{"compound": "orthorhombic Zn₂SnS₄", "space_group": "Imma, No. 74", "method": "HSE06 hybrid DFT", "calculated VBM–CBM gap [eV]": 1.34}
{"compound": "trigonal MgHf₂CN₂", "space_group": "P3̄m1, No. 164", "method": "HSE06 hybrid DFT", "calculated smallest direct band-gap energy Eg,dir [eV]": 1.28, "density ρ [g/cm3]": 9.97, "decomposition energy ΔEd (compound minus competing phases) [meV/atom]": 47}
{"compound": "Mg(N3)2", "space_group": "P-4n2", "method": "HSE06 hybrid DFT", "calculated smallest direct band-gap energy Eg,dir [eV]": 5.50}
{"compound": "tetragonal SrPa₂O₆", "space_group": "I4/mmm, No. 139", "method": "r2SCAN meta-GGA", "atomic volume [Å^3/atom]": 13.7}
{"compound": "Ba6Pt11Si3", "space_group": "P3m1", "system": "no spin", "method": "r2SCAN meta-GGA", "density ρ [g/cm3]": 11.03, "cohesive energy per atom [eV per atom]": 5.36, "total DOS at the Fermi energy [per eV per atom]": 0.45}
{"compound": "Ba2BiI", "space_group": "R-3m", "method": "PBEsol-1/2", "direct–fundamental bandgap difference ΔEg (PBEsol-1/2) [eV]": 0.06}
{"compound": "2H-LiNbSe₂", "method": "vdW-DF-cx", "formation energy per atom [eV per atom]": -1.13}
{"compound": "Y2MgVO6", "space_group": "P21/c", "method": "r2SCAN+U", "formation energy per atom [eV per atom]": -3.38}